| compound | space group | case | functional | result |
|---|---|---|---|---|
| TiPd<sub>4</sub> | I4/m | - | PET-MAD-S 1.6 (machine-learned potential) | E<sub>form</sub> -0.5 eV per atom |
| PdAu<sub>3</sub> | Pmm2 | neutral v<sub>Au</sub> defect (site 3 of 3), Pd-rich environment, 32 atoms per supercell | r2SCAN | E<sub>f</sub> 0.8 eV |
| LaZn2As2 | P-3m1 | (10-11) surface, 9.7 Å film | SevenNet-0 (machine-learned potential) | surface formation energy 0.4 J/m^2 |
| ilmenite-type CaSnO<sub>3</sub> | - | Nb<sub>Sn</sub> defect, sublattice concentration 1/8 | HSE06 | substitutional energy -2.5 eV |
| Sc<sub>2</sub>Zn<sub>3</sub>Al | P6<sub>3</sub>/mmc | - | MACE-MPA-0 (machine-learned potential) | elastic stiffness c44 44.29 GPa; Poisson's ratio from the Hill-averaged bulk and shear moduli 0.248; longitudinal wave velocity of the polycrystalline aggregate 5.227 km s⁻¹; isotropic aggregate V<sub>S</sub> 3.026 km s⁻¹; Debye temperature derived from elastic moduli 388.6 K |
| Hf<sub>4</sub>Zr<sub>2</sub>C<sub>5</sub> | R-3m | - | r2SCAN | density of states within about 0.4 eV of the Fermi energy 0.359 states/eV per atom |
| BaAgCuS2 | Cmme | - | r2SCAN+SOC | V/N 22 Å³ per atom |
| ZnHgSSe | Cc | - | MACE-MPA-0 (machine-learned potential) | isotropic aggregate V<sub>S</sub> 1.763 km s⁻¹; Debye temperature derived from elastic moduli 201.1 K |